Calculated properties

ωB97X-D3(BJ) gives an intermediate of the gas-phase ligand exchange Sc(N(CH3)2)3 + Zn(C2H5)2 → Sc(N(CH3)2)2(C2H5) + Zn(N(CH3)2)(C2H5) (spin multiplicity 1, containing both the breaking and the forming bonds) a Zn-N distance (bond that the reaction forms) of 2.10 Å and a Zn-N Mayer bond order (bond that the reaction forms) of 0.38.